DFT results

crystal	symmetry	method	remark	calculated minimum direct band gap [eV]
MgSe2	No. 15	HSE06	doubtful	0.687